According to r2SCAN, AlPd₁₅Sn₄ (space group #123) has a volume-normalized absorption cross section of a small nanosphere in water (400–700 nm) of 13 μm²/μm³ and a volume-normalized absorption cross section of a small nanosphere in water (700–1350 nm) of 2.8 μm²/μm³. According to r2SCAN, Ge₄PtRh₃Y₂ (space group #115) has a volume-normalized absorption cross section of a small nanosphere in water (400–700 nm) of 22 μm²/μm³ and a volume-normalized absorption cross section of a small nanosphere in water (700–1350 nm) of 5.9 μm²/μm³. At the r2SCAN level, Ti2Ta2C3 (space group C2/m) shows a volume-normalized absorption cross section of a small nanosphere in water (400–700 nm) of 14 μm²/μm³ and a volume-normalized absorption cross section of a small nanosphere in water (700–1350 nm) of 5.2 μm²/μm³. According to r2SCAN, Au₃Ge₄PdSr₂ (space group #115) has a volume-normalized absorption cross section of a small nanosphere in water (400–700 nm) of 27 μm²/μm³ and a volume-normalized absorption cross section of a small nanosphere in water (700–1350 nm) of 5.3 μm²/μm³. According to r²SCAN+U, InW3O9 (space group P6mm) has a volume-normalized absorption cross section of a small nanosphere in water (400–700 nm) of 3.9 μm²/μm³ and a volume-normalized absorption cross section of a small nanosphere in water (700–1350 nm) of 20 μm²/μm³. At the r2SCAN level, ZrAu2 (space group P6/mmm) shows a volume-normalized absorption cross section of a small nanosphere in water (400–700 nm) of 14 μm²/μm³ and a volume-normalized absorption cross section of a small nanosphere in water (700–1350 nm) of 5.3 μm²/μm³. According to r2SCAN, Ta₃W (space group #63) has a volume-normalized absorption cross section of a small nanosphere in water (400–700 nm) of 15 μm²/μm³ and a volume-normalized absorption cross section of a small nanosphere in water (700–1350 nm) of 5.7 μm²/μm³. At the r2SCAN level, Mg₄Sn₃ (space group #71) shows a volume-normalized absorption cross section of a small nanosphere in water (400–700 nm) of 7.5 μm²/μm³ and a volume-normalized absorption cross section of a small nanosphere in water (700–1350 nm) of 3.1 μm²/μm³. At the r²SCAN+rVV10 level, Nb3Te4 (space group P63/m) shows a volume-normalized absorption cross section of a small nanosphere in water (400–700 nm) of 11 μm²/μm³ and a volume-normalized absorption cross section of a small nanosphere in water (700–1350 nm) of 2.9 μm²/μm³. At the r2SCAN level, Rh₃ScZr₂ (space group #123) shows a volume-normalized absorption cross section of a small nanosphere in water (400–700 nm) of 18 μm²/μm³ and a volume-normalized absorption cross section of a small nanosphere in water (700–1350 nm) of 6.8 μm²/μm³. According to r2SCAN, La3Rh9Sn3Si2 (space group P-62m) has a volume-normalized absorption cross section of a small nanosphere in water (400–700 nm) of 15 μm²/μm³ and a volume-normalized absorption cross section of a small nanosphere in water (700–1350 nm) of 4.8 μm²/μm³. According to r2SCAN, Cu₃Y₂ (space group #63) has a volume-normalized absorption cross section of a small nanosphere in water (400–700 nm) of 30 μm²/μm³ and a volume-normalized absorption cross section of a small nanosphere in water (700–1350 nm) of 3.5 μm²/μm³. At the r2SCAN level, AlCr₂S₄ (space group #227) shows a volume-normalized absorption cross section of a small nanosphere in water (400–700 nm) of 7.6 μm²/μm³ and a volume-normalized absorption cross section of a small nanosphere in water (700–1350 nm) of 15 μm²/μm³. At the r2SCAN level, InMgNa₂ (space group #216) shows a volume-normalized absorption cross section of a small nanosphere in water (400–700 nm) of 13 μm²/μm³ and a volume-normalized absorption cross section of a small nanosphere in water (700–1350 nm) of 7.5 μm²/μm³. At the r2SCAN level, AlVW₂ (space group #131) shows a volume-normalized absorption cross section of a small nanosphere in water (400–700 nm) of 9.5 μm²/μm³ and a volume-normalized absorption cross section of a small nanosphere in water (700–1350 nm) of 3.3 μm²/μm³. At the r2SCAN level, Ba3AgTl2 (space group Cmmm) shows a volume-normalized absorption cross section of a small nanosphere in water (400–700 nm) of 31 μm²/μm³ and a volume-normalized absorption cross section of a small nanosphere in water (700–1350 nm) of 6.3 μm²/μm³.